{"compound": "O_i point defect near the interface of a-Al2O3 on a-SiO2", "system": "0.1 Å into the amorphous SiO2 from interface 2, bonded to 1 Al + 1 O at charge +1, bonded to 3 Al at charge -2", "method": "HISS", "remark": "one site in one model; a metastable level in HSE06; the same calculation in HSE06 missed its lab check", "ε(0/-1) − E_VBM, a-Al2O3 [eV]": 2.76, "ε(-1/-2) − E_VBM, a-Al2O3 [eV]": 1.67}